Simulation summary

Task: estimate the ωB97M-V//PBE0-D3(BJ) result for gaseous Mn(MeCp)2 (remark: a ground state's spin is unsure).
Answer: energy of the sextet relative to the doublet 10.6 kJ/mol

Task: estimate the r²SCAN-D4//PBE0-D3(BJ) result for gaseous Mn(C5Me5)2.
Answer: energy of the sextet relative to the doublet 76.3 kJ/mol